Calculated properties

According to WC, the (11-20) surface of MgBe2P2 (P-3m1) (5.4 Å film) has a calculated min. direct gap of 1.152 eV. At the HSE06 level, SiSn (C2) shows a calculated min. direct gap of 1.304 eV. At the r²SCANh level, the (0 1 0) facet of CdPbAsP (Cc) (8.6 Å film) shows a calculated min. direct gap of 1.068 eV. At the HISS level, a sheet of plumboselite (Pb3SeO5) (Cmc21) (2 layers) shows a calculated min. direct gap of 4.225 eV. At the HSE06 level, the (1 1 0) facet of MgSbSe$_2$Br (C2/m) (11.3 Å film) shows a calculated min. direct gap of 2.428 eV. At the HSE06 level, the (1 0 0) facet of Pd$_2$SeS$_3$ (P2$_1$) (5.8 Å film) shows a calculated min. direct gap of 1.951 eV. According to N12-SX, the (100) surface of Sc3AuO6 (P-1) (12.7 Å film) has a calculated min. direct gap of 3.935 eV. At the HSE06@PBE level, the (0 1 0) facet of KCNSe (Pbcm) (13.4 Å film) shows a calculated min. direct gap of 4.655 eV. According to WC, the (10-10) facet of NiAs-type MgSe (10.0 Å film) has a calculated min. direct gap of 2.081 eV. Experiment gives bulk MgSe (zinc blende, F-43m) a band gap of 4.05 eV (300 K). At the evGW0@r²SCAN level, the (1 1 1) facet of K$_2$Pt (Fm-3m) (8.6 Å film) shows a calculated min. direct gap of 3.075 eV. At the PBEsol level, PbB$_2$Se$_4$ (I422) shows a calculated min. direct gap of 1.890 eV. At the HSE06 level, GaAlCl$_4$ (P2$_1$/c) shows a calculated min. direct gap of 5.369 eV. According to LDA, Ge$_3$Si (I-42d) has a calculated min. direct gap of 0.690 eV. According to HSE06, the (1 1 0) facet of NaAuC$_2$ (P4/mmm) (13.1 Å film) has a calculated min. direct gap of 2.338 eV. According to r²SCAN, the (1 0 0) facet of MgHgS$_2$ (Pna2$_1$) (10.6 Å film) has a calculated min. direct gap of 2.079 eV. According to r²SCAN+D3(BJ), a nanosheet of lizardite-1T (Mg$_3$H$_4$Si$_2$O$_9$) (1 layer) has a calculated min. direct gap of 4.171 eV. According to evGW0@PBEsol, Rb2PdH2 (I4/mmm) has a calculated min. direct gap of 2.259 eV. At the LDA level, the (100) surface of SnGe3 (C2) (10.4 Å film, hydrogen-capped) shows a calculated min. direct gap of 0.688 eV. According to r²SCAN, the (0 1 0) facet of Pb$_5$SSe$_2$Te$_2$ (I4mm) (9.3 Å film) has a calculated min. direct gap of 1.010 eV. At the HSEsol level, the (0 1 0) facet of K$_2$PbSeTe (P2$_1$/m) (6.8 Å film) shows a calculated min. direct gap of 2.517 eV. At the HSE06 level, the (1 0 0) facet of LaSeCl (Pnma) (11.3 Å film) shows a calculated min. direct gap of 2.300 eV. At the TASK level, the (10-11) facet of ilmenite MgTiO$_3$ (16.7 Å film) shows a calculated min. direct gap of 4.424 eV. When bulk MgTiO3 (R-3) is measured, the band gap is 3.7 eV (298 K). At the HSE06 level, the (0 1 0) facet of BaPdCl$_4$ (Pbcn) (6.2 Å film) shows a calculated min. direct gap of 3.159 eV. According to GLLB-SC, Si$_2$Te$_2$I (P-1) has a calculated min. direct gap of 2.754 eV.